* HfCu₂STe₂ (#12): DFT-r2SCAN average Hf-site bond length (9 nearest neighbors) 2.865 Å